Calculated properties

As2 Ca1 P1 (space group P1̄)
functional: DFT (r2SCAN)
decomposition energy (negative if stable): 25 meV atom⁻¹
energy of cohesion: 3.48 eV per atom
D(EF): 0.01 per eV per atom